Simulation summary

Cd7STe6 (space group R3m, rhombohedral), neutral V_{Te} defect (site 6 of 6), vs. pure elements, 42 atoms/cell | r2SCAN+rVV10 | energy of formation: 2.74 eV
Au5Ag4Zn4 (space group P-1, triclinic) | r2SCAN (remark: doubtful) | density of states within about 0.4 eV of the Fermi energy: 0.297 states/eV per atom